Computed values

We ran r2SCAN meta-GGA on LuMn3B2 (P6/mmm) and found that its maximum on-site magnetic moment is 2.29 Bohr magnetons, its saturation magnetization is 1.08 T, its magnitude of the spin polarization at the Fermi level is 37 % and its energy gain of the FM state over the most stable alternative spin configuration is 47 meV per magnetic atom. We ran DFT (PBEsol) on V$_{2}$CrFe (No. 225) and found that its electron-phonon resistivity at 300 K is 14 μΩ cm. When ZrI$_{2}$ (No. 194) is calculated with HSE06 with spin-orbit coupling, the HSE06 direct–fundamental gap difference including SOC is 0.82 eV and the E$_{g}$(HSE06) − E$_{g}$(HSE06+SOC) is 0.04 eV. When CsAlS$_{2}$ (No. 15) is calculated with r2SCAN meta-GGA, the cell volume per atom is 31 Å3/atom. We ran DD-r2SCANH with spin-orbit coupling on CdHfN2 (P3m1) and found that its DD-r²SCANH E$_{g}$(min. direct) − E$_{g}$(fundamental) is 0.00 eV. We ran r2SCAN with the gap of HSE06, with independent particles on CoFe2S3 (Imm2) and found that its extinction coefficient k of the film at 193 nm is 0.69 and its refractive index n of the film at 193 nm is 1.59. We ran r2SCAN meta-GGA on SiO2 (I-43m) and found that its d$_{h}$ is 0.0 pC/N, its largest shear component of the piezoelectric tensor d$_{ij}$ is 4.9 pC/N and its highest piezoelectric coupling k² for thickness-shear vibration is 1.7 %. We ran r2SCAN+U on Mg$_{3}$VO$_{4}$ (No. 139) (temperature: 300) (remark: without scattering by spins) and found that its r2SCAN+U Boltzmann-transport lattice thermal conductivity κ$_{l}$ along the highest-κ direction at 300 K is 41.74 W/m-K, its average κ$_{L}$ at 300 K without isotope scattering (r2SCAN+U, phonon BTE) is 42.29 W/m-K, its a-axis lattice thermal conductivity κ$_{lat}$ at 300 K (r2SCAN+U, phonon BTE) is 41.74 W/m-K, its lattice thermal conductivity along the b axis at 300 K (BTE, r2SCAN+U) is 41.74 W/m-K and its c-axis lattice thermal conductivity at 300 K from the Boltzmann transport equation with r2SCAN+U is 37.69 W/m-K. We ran r2SCAN meta-GGA on Th(CN$_{2}$)$_{2}$ (No. 70) and found that its total magnetic moment per atom is 0.0 μ_B/atom. We ran r2SCAN meta-GGA on CdPd$_{15}$Pt$_{18}$Se$_{30}$ (No. 215) and found that its modulus of rigidity is 33 GPa and its Young's modulus E is 90 GPa. We ran r2SCAN meta-GGA on Na$_{4}$ZnO$_{3}$ (No. 9) and found that its max. k_t² is 9.4 %, its largest d$_{33}$ over all crystal orientations is 18.8 pC/N, its e$_{33}$,max is 0.91 C/m2, its largest thin-film transverse piezoelectric coefficient e31,f is 0.86 C/m2, its highest longitudinal piezoelectric g constant is 176.3 mV m/N and its maximum energy harvesting figure of merit e$_{31}$,f²/ε is 7.5 GPa. We ran r2SCAN meta-GGA on the V$_{2}$MoSe(001) surface (No. 129) and found that its surface energy is 0.1 J/m^2. When RhH$_{3}$ (No. 12) is calculated with r2SCAN+rVV10, the density ρ is 6.53 g/cm3, the energy above the convex hull of competing phases is 55 meV per atom, the cohesive energy per atom is 3.18 eV per atom and the Fermi-level density of states is 0.16 per eV per atom. We ran r2SCAN+U on Li$_{3}$CrO$_{4}$ (No. 13) and found that its cell volume per atom is 8 Å3/atom. We ran r2SCAN meta-GGA on Ti$_{3}$InO (No. 63) and found that its phonon-limited resistivity at 300 K along the most conductive direction (r2SCAN, with any spin-orbit correction) is 32.43 μΩ cm. We ran r2SCAN meta-GGA on Cu2ZnTiTe4 (P-42m) and found that its cell volume per atom is 27 Å3/atom. We ran r2SCAN meta-GGA on ordered Ba$_{0.5}$Ca$_{0.5}$SnTeO$_{6}$ (No. 4) and found that its cell volume per atom is 13 Å3/atom. When Ag2Cu4Ta2TeSe7 (Pm) is calculated with HSE06 hybrid DFT, the calculated band gap is 2.1 eV. When B6As (R-3m) is measured, the band gap is 3.2 eV. We ran DD-RSH-CAM with spin-orbit coupling on boron subarsenide (B$_{6}$As) and found that its calculated band gap is 3.5 eV. We ran r2SCAN+rVV10 on NaLaAuBi (No. 216) and found that its formation energy per atom is -0.8 eV per atom. We ran perturbation theory (r2SCAN) on SrPb$_{4}$Se$_{5}$ (No. 123) and found that its ε$_{∞}$ (AMSET input) is 13.9. When spinel MgAl$_{2}$S$_{4}$ is calculated with r2SCAN+rVV10, the density ρ is 2.62 g/cm3, the energy above the convex hull of competing phases is 17 meV per atom and the cohesive energy per atom is 4.48 eV per atom. When AcSb$_{2}$S (No. 63) is calculated with r2SCAN+D4, the cell volume per atom is 30 Å3/atom. When LiGe (No. 63) is calculated with r2SCAN meta-GGA, the rms Fermi velocity is 11.26 10⁵ m/s, the plasma frequency along the a axis is 9.36 eV, the ħω_p,b is 3.57 eV and the ω$_{p}$ (E ∥ c) is 4.49 eV.